rhombohedral FOY, substitutional C on the O site, dopant-favourable growth limit, (Δμ_C, Δμ_O) = (-0.14, -5.94) eV with respect to the elements / r²SCAN with HSE06 band edges (remark: not checked against measurements) / energy of formation for net charge +3 with the electron chemical potential at the VBM -5.26 eV / energy of formation for net charge +2 with the electron chemical potential at the VBM -2.78 eV / energy of formation for net charge +1 with the electron chemical potential at the VBM 0.45 eV / energy of formation for net charge 0 with the electron chemical potential at the VBM 3.89 eV / energy of formation for net charge -1 with the electron chemical potential at the VBM 7.45 eV / energy of formation for net charge -2 with the electron chemical potential at the VBM 11.74 eV